Calculated properties

LaIrI [P-3m1] was studied in HSE06+D3, where its average volume per atom equals 30.1 Å3/atom. tetragonal O8Pa2Pb3 [I4/mmm] was studied in HSE06, where its calculated direct gap E_g^dir equals 3.13 eV.